| Formula | Symmetry | System | Method | Energy of formation [eV/atom] | experiment |
|---|---|---|---|---|---|
| Ca2MgIr2 | Immm | - | r2SCAN | -0.43 | - |
| Ti3Ir2In3 intermetallic | P-62m | - | r2SCAN | -0.62 | - |
| Dion–Jacobson layered perovskite RbCa2Nb3O10 | - | - | r2SCAN | -3.01 | - |
| ordered Ba0.5Sr0.5O | R-3m | - | HSEsol | -2.73 | - |
| ZrCu5 intermetallic | F-43m | - | r2SCAN | -0.14 | - |
| copper silicide (CuSi) | Immm | - | r2SCAN | 0.08 | - |
| Sc5Si4 | Cmce | - | r2SCAN | -0.80 | - |
| Li2SeO4 | P21/c | - | r2SCAN+rVV10 | -1.42 | Li2SeO4 (R-3): formation enthalpy = -1.6697 eV/atom (single crystal, 298.15 K, solution calorimetry) |
| thallium platinum sulfide (TlPt2S3) | P-3m1 | - | r2SCAN | -0.55 | - |
| alpha-V2O5 | - | - | r2SCAN+U | -2.29 | formation enthalpy = -1600 kJ/mol (298 K) |
| double perovskite Ba2LuTaO6 | - | - | r2SCAN+U | -3.58 | - |
| Cu2HfGa intermetallic | Fm-3m | - | r2SCAN | -0.28 | - |
| Co5Al3 intermetallic | Cmmm | - | r2SCAN | -0.38 | - |
| Ca3IrSi3 | Cm | no spin | r2SCAN | -0.67 | - |
| WSb14O24 | P1 | - | HSEsol | -1.35 | - |
| NpPd3 | Pm-3m | - | r2SCAN | -0.72 | - |